Computed values

A sheet of ZrPI (+2% biaxial strain in its plane) was studied in r2SCAN meta-GGA, where its m<sub>e</sub>* equals 0.67 m_0.

Within LAK, InNO<sub>3</sub> (space group No. 160) (remark: doubtful) is found to have a m<sub>e</sub>* of 1.61 m_0.

ordered W<sub>0.75</sub>Mo<sub>0.25</sub>Se<sub>2</sub> (space group No. 44) ((001) biaxial strain, ε = -1%) was studied in GFN1-xTB (tight binding) (remark: doubtful), where its m<sub>e</sub>* equals 0.67 m_0.

LuKTe<sub>2</sub> (space group No. 140) (same cell size and shape as LuTlTe<sub>2</sub>) was studied in vdW-DF-C09, where its m<sub>e</sub>* equals 1.05 m_0.

Within DFT (PBE), Pb2SeTe (space group P4/mmm) (+1.5% uniaxial strain along [110], other dimensions held) (remark: doubtful: the gap is so narrow that the bands may be inverted) is found to have a m<sub>e</sub>* of 0.14 m_0.

LiBaTiBiO6 (space group F-43m) (at 12 GPa) was studied in GLLB-SC, where its m<sub>e</sub>* equals 0.42 m_0.

Cd<sub>2</sub>HgF<sub>6</sub> (space group No. 71) ((100) biaxial strain, ε = -2%) was studied in DFT-LDA, where its m<sub>e</sub>* equals 0.35 m_0.

Within GLLB-SC, zinc-blende CdS ((110) biaxial strain, ε = +1.5%) is found to have a m<sub>e</sub>* of 0.17 m_0. Experiment gives unstrained CdS (wurtzite, P63mc) an electron mass of 0.21 m_e (300 K).

Ga<sub>4</sub>Al<sub>2</sub>SbPAs<sub>4</sub> (space group No. 5) was studied in DFT-LDA, where its m<sub>e</sub>* equals 0.05 m_0.

KBiTi<sub>2</sub>O<sub>6</sub> (space group No. 225) (at a pressure of 4 GPa) was studied in r2SCAN meta-GGA, where its m<sub>e</sub>* equals 0.31 m_0.

ordered Hf<sub>0.2</sub>Zr<sub>0.8</sub>O<sub>2</sub> (space group No. 87) ((001) biaxial strain, ε = +1.5%) was studied in DFT (PBEsol) (remark: doubtful: the result may have an error that comes from the set-up or the analysis), where its m<sub>e</sub>* equals 0.77 m_0.

YSc<sub>2</sub>InN<sub>4</sub> (space group No. 10) was studied in DFT (PBE), where its m<sub>e</sub>* equals 0.29 m_0.

Within DFT (PBE), ScGe<sub>2</sub>NbO<sub>8</sub> (space group No. 82) (under uniaxial strain of +2% in the [001] direction, other dimensions fixed) (remark: doubtful) is found to have a m<sub>e</sub>* of 1.71 m_0.

WO3 (space group Pm-3m) was studied in DFT (PBE) (remark: doubtful), where its m<sub>e</sub>* equals 0.24 m_0. In the lab, WO3 (P21/c) shows an electron mass of 0.9 m_e (298 K, approximate value).

Within DFT (PBEsol), ordered Hf<sub>0.25</sub>Zr<sub>0.25</sub>Ti<sub>0.5</sub>O<sub>2</sub> (space group No. 6) (+0.75% [010] uniaxial strain) is found to have a m<sub>e</sub>* of 1.46 m_0.

Cd3Hg3Be5ZnS12 (space group P31m) (-3% biaxial strain in the (0001) plane) was studied in GLLB-SC, where its m<sub>e</sub>* equals 0.22 m_0.

Within DFT-LDA, Cu2PbO2 (space group C2/c) (+4.5% shear strain between [100] and [010]) is found to have a m<sub>e</sub>* of 0.36 m_0.

ordered Sc<sub>0.5</sub>In<sub>0.5</sub>N (space group No. 31) (+0.8% [001] uniaxial strain) was studied in r²SCAN+D3(BJ), where its m<sub>e</sub>* equals 0.35 m_0.

Within DFT (PBEsol), InAlO<sub>3</sub> (space group No. 155) ((11-20) biaxial strain, ε = +0.8%) is found to have a m<sub>e</sub>* of 0.26 m_0.

MoSeTe (space group No. 164) ((0001) biaxial strain, ε = -1.2%) was studied in rev-vdW-DF2, where its m<sub>e</sub>* equals 0.53 m_0.

Pb<sub>2</sub>SnTiO<sub>6</sub> (space group No. 25) was studied in DFT (PBE), where its m<sub>e</sub>* equals 0.83 m_0.

Cu<sub>2</sub>PbGeS<sub>4</sub> (space group No. 82) ((001) biaxial strain, ε = +1.2%) was studied in r2SCAN meta-GGA (remark: doubtful), where its m<sub>e</sub>* equals 0.50 m_0.

LiSbS<sub>2</sub> (space group No. 166) was studied in DFT (PBEsol), where its m<sub>e</sub>* equals 0.27 m_0.

Within rev-vdW-DF2, ZrS<sub>2</sub> (space group No. 29) (+1.5% [100] uniaxial strain) is found to have a m<sub>e</sub>* of 0.80 m_0.